DFT results

AlNi8 [I4/mmm]; HSE06; largest spin moment on one atom: 0.822 μB
(001) ytterbium(II) bromide surface [Pnnm], film 10.6 angstroms in thickness; SCAN+rVV10 (remark: 4f levels left out); electron affinity: 2.0 eV